Within PBE0@PBE, α-quartz silicon dioxide (P3₂21, trigonal) (-2% biaxial strain in the (0001) plane) is found to have a calculated band gap of 8.40 eV. Experimentally, unstrained SiO2 (quartz, P3121) has a band gap of 9.0 eV (approximate).